Calculated properties

HISS gives the (11-20) surface of YScCu2O4 (space group P-3m1) (6.7 Å film) a computed direct band gap of 3.977 eV. HISS gives Co2YZn(11-20) (space group R3m, #160) (t_film = 4.0 Å) a net magnetization of 0.75 μB/atom. vdW-DF3-opt2 predicts that copper substituting for niobium (site 2 of 2) in IrNb (space group Pmma, #51) (1 of 12 replaced) has a N(E) within ~0.4 eV of EF of 0.782 states/eV per atom. LDA predicts that Al4GaInP6 (space group P1, #1) (remark: doubtful) has a CBM effective mass of 0.33 mₑ. PBEsol gives F6PdZn(11-20) (space group R-3, #148) (t_film = 12.5 Å) an electron affinity χ of 7.90 eV. r²SCAN+SOC gives IrPtRh2(110) (space group P4/mmm, #123) (t_film = 9.6 Å) an electron work function of 5.34 eV. BEEF-vdW gives Ag7Cu (space group I4/mmm, #139) a N(E) within ~0.4 eV of EF of 0.274 states/eV per atom. HSE06 gives BaLi2SSiTe3 (space group Cm, #8) a hole effective mass (harmonic mean over directions) of 0.552 mₑ. r²SCAN+D3(BJ) predicts that iridium substituting for strontium (10-fold site) in palmierite-type O8Sr3V2 (1 of 6 replaced) (remark: doubtful: differences from other cells or methods may come from unequal k-meshes, smearings or other settings) has a max. atomic spin moment ms of 1.932 Bohr magnetons. PBEsol+SOC gives EuRhSi3 (space group I4mm) a net magnetization of 1.32 μB/atom. HISS gives SSe2Sr3 (space group P-3m1, #164) a computed electronic band gap of 3.52 eV. MACE-MPA-0 (machine-learned potential) predicts that Ge3Si5Sn2 (space group Cm, #8) has an E_f of 0.06 eV/atom.